Simulation summary

| formula | symmetry | system | theory | remark | formation enthalpy [eV] |
|---|---|---|---|---|---|
| Pb2HfRuO6 | I4/m | neutral O vacancy (site 2 of 2), 30-atom cell, from the pure elements | PBEsol | - | 4.12 |
| hexagonal LaRu | P6_3/mmc | C(i)^{0}, pure-element reservoirs, 32-atom supercell | PBEsol | doubtful | 0.96 |
| Ti6NO | P-31c | neutral O vacancy, 64-atom cell, from the pure elements | HSE06 | doubtful: it includes the strain energy of another functional's geometry | 6.01 |
| Ga2Al2B3P7 | Cm | neutral B vacancy (site 1 of 3), 42-atom cell, from the pure elements | r2SCAN | - | 2.76 |
| Pt2Cu | P-1 | neutral Pt vacancy (site 2 of 4), 36-atom cell, Pt-rich | HSE06 | doubtful: it includes the strain energy of another functional's geometry | 1.43 |
| rhombohedral ScAgTe2 | R3m | V(Te)^{0} (4-fold site), pure-element reservoirs, 28-atom supercell | HSE06 | doubtful: it includes the strain energy of another functional's geometry | 2.60 |
| Ba2CrNbO6 | Fm-3m | neutral Ba vacancy, 40-atom cell, from the pure elements | r2SCAN+rVV10 | not the ground state | 8.30 |
| tetragonal Ru6CoCuAl8 | P4/mmm | Co(Ru)^{0} (site 3 of 4), pure-element reservoirs, 32-atom supercell | PBEsol | - | 0.11 |
| RbGeBr2I | P21/m | neutral I-on-Ge antisite, 30-atom cell, from the pure elements | HSE06 | - | 1.56 |
| triclinic SrBiBS4 | P-1 | H(i)^{0}, pure-element reservoirs, 28-atom supercell | r2SCAN | - | 1.54 |
| rhombohedral Ti3InS6 | R-3 | V(In)^{0}, pure-element reservoirs, 40-atom supercell | LDA | doubtful: it includes the strain energy of another functional's geometry | 0.71 |
| orthorhombic CdSiAsP | I2_12_12_1 | V(P)^{0}, pure-element reservoirs, 32-atom supercell | PBEsol | - | 2.55 |
| La2TaNbO8 | C2 | neutral Ar interstitial, 24-atom cell, from the pure elements | PBEsol | - | 4.34 |
| tetragonal MgGa3 | I4/mmm | V(Ga)^{0} (site 1 of 2), Mg-rich limit, 36-atom supercell | r2SCAN+SOC | doubtful: it includes the strain energy of another functional's geometry | 0.13 |
| tetragonal MgAu5As | P4/mmm | V(Mg)^{0}, pure-element reservoirs, 28-atom supercell | MACE-MPA-0 (machine-learned potential) | - | 1.85 |
| ScPt2Zn2Ga2 | R-3m | neutral Ga-on-Pt antisite, 28-atom cell, from the pure elements | PBEsol | - | 1.20 |
| rhombohedral BaIr | R-3m | V(Ir)^{0}, Ba-rich limit, 28-atom supercell | PET-OMat-S (machine-learned potential) | - | 0.58 |
| tetragonal W2Ir3Zn | P4/mmm | V(Ir)^{0} (next to 4 Ir, 4 W and 4 Zn), pure-element reservoirs, 24-atom supercell | optPBE-vdW | doubtful: it includes the strain energy of another functional's geometry | 1.95 |
| Pt3Cu7 | P-1 | neutral Pt vacancy (next to 10 Cu and 2 Pt), 30-atom cell, Pt-rich | HSE06 | doubtful: it includes the strain energy of another functional's geometry | 1.47 |
| rhombohedral Mn2Cr3GaS8 | R-3m | Cr(Mn)^{0}, pure-element reservoirs, 28-atom supercell | PBEsol | - | 0.70 |
| triclinic NbWS4 | P1 | H(i)^{0}, pure-element reservoirs, 36-atom supercell | HSE06+D3(BJ) | doubtful: it includes the strain energy of another functional's geometry | -0.30 |
| Li2MgIrO4 | P2/m | neutral Mg vacancy, 32-atom cell, from the pure elements | rMS-RPBEl | doubtful: it includes the strain energy of another functional's geometry | 4.67 |
| cubic ZrNbCo4 | F-43m | V(Co)^{0}, pure-element reservoirs, 24-atom supercell | PET-OMat-S (machine-learned potential) | - | 1.95 |
| Mo6SnSe8 Chevrel phase | - | Mo(i)^{0}, pure-element reservoirs, 30-atom supercell | PBEsol | - | 1.18 |